First-principles data

Formula; Space group; Functional; E_form [eV per atom]; experiment
CsNaTe; No. 129; r2SCAN+rVV10; -1.24; -
Tm2(CN2)3; C2/m; r2SCAN meta-GGA; -0.95; -
Rb4ThO4; P-421c; r2SCAN meta-GGA; -2.10; -
Rh2PdPt; R3m; r2SCAN meta-GGA; 0.03; -
LiBiCr2O8; No. 5; r2SCAN+rVV10; -1.84; -
K4Na5Lu9O18; No. 164; r2SCAN meta-GGA; -3.03; -
K2Ta3Se6; P-62m; DFT (PBE); -0.97; -
ThTeClF; No. 11; r2SCAN+D4; -2.67; -
CuZn2AlTe4; Pnma; r2SCAN+rVV10; -0.42; -
BeInF5; No. 15; r2SCAN+rVV10; -3.10; -
BaHf(BO3)2; R-3; r2SCAN+rVV10; -3.25; -
ScTi10As12; No. 156; r2SCAN meta-GGA; -1.02; -
cubic SrZrO3; Pm-3m; r2SCAN+rVV10; -3.60; SrZrO3 (Pnma): formation enthalpy = -1767.3 kJ/mol, or -3.6634 eV/atom (298 K)
Ho2NiAu2Sb2; P-4m2; DFT (PBEsol); -0.71; -
Ca(OH)2; P-3m1; r2SCAN meta-GGA; -2.02; formation enthalpy = -986.09 kJ/mol, or -2.044 eV/atom (portlandite, 298 K)
BaGaSnH; P3m1; r2SCAN+rVV10; -0.65; -